First-principles data

Compound & Space group & Case & Theory & Result \\
\hline
V-Ir-Co-Ga compound VIrCoGa & F-43m & substitutional Au impurity at the Co site (Au$_{Co}$), 1 in 8 & PBEsol & electronic DOS in a window of about ±0.4 eV centered on the Fermi energy 0.715 states/eV per atom; degree of spin polarisation around E$_{F}$ 42.87 %; M$_{tot}$ per cell 15.56 Bohr magnetons; largest local spin magnetic moment μ$_{spin}$ 1.400 Bohr magnetons \\
Ta-W-Mo compound TaW$_{3}$Mo$_{4}$ & Pmmm & - & HISS & electronic DOS in a window of about ±0.4 eV centered on the Fermi energy 0.334 states/eV per atom \\
Sr-Au-Ag-Al compound Sr$_{2}$Au$_{3}$AgAl$_{4}$ & C222 & substitutional Zn impurity at the Al site (ZnAl) (site 3 of 3), 1 in 12 & HSE06 & electronic DOS in a window of about ±0.4 eV centered on the Fermi energy 0.409 states/eV per atom \\
Ag-In compound Ag$_{7}$In & Fm-3m & substitutional Mg impurity at the In site (MgIn), 1 in 4 & PBEsol & electronic DOS in a window of about ±0.4 eV centered on the Fermi energy 0.263 states/eV per atom \\
CaY$_{2}$SnN (calcium yttrium tin nitride) & P4/mmm & neutral Ca on the Y site (CaY), 30-atom cell & HSE06 & electronic DOS in a window of about ±0.4 eV centered on the Fermi energy 0.314 states/eV per atom \\
SnSi3C2Ge2 & P3m1 & neutral C vacancy (site 1 of 4), 48-atom cell & rMS-RPBEl & electronic DOS in a window of about ±0.4 eV centered on the Fermi energy 0.174 states/eV per atom \\
Ni$_{2}$GaS$_{3}$ (nickel gallium sulfide) & Cc & - & HISS & electronic DOS in a window of about ±0.4 eV centered on the Fermi energy 0.260 states/eV per atom \\
Pt2B & P63/mmc & Li substituting for Pt, 25% Li & TM & electronic DOS in a window of about ±0.4 eV centered on the Fermi energy 0.425 states/eV per atom \\
BaAu$_{3}$Si (barium gold silicide) & C2/m & substitutional Hf impurity at the Ba site (HfBa), 1 in 6 & r2SCAN & electronic DOS in a window of about ±0.4 eV centered on the Fermi energy 0.354 states/eV per atom \\
TaIr & Pmma & - & mBEEF & electronic DOS in a window of about ±0.4 eV centered on the Fermi energy 0.742 states/eV per atom \\
Pd$_{5}$HgSe (palladium mercury selenide) & P4/mmm & neutral Hg vacancy (VHg), 28-atom cell & r2SCAN-L & electronic DOS in a window of about ±0.4 eV centered on the Fermi energy 0.479 states/eV per atom \\
HfZrIr6Ge8 & Cm & - & vdW-DF2 & electronic DOS in a window of about ±0.4 eV centered on the Fermi energy 0.477 states/eV per atom \\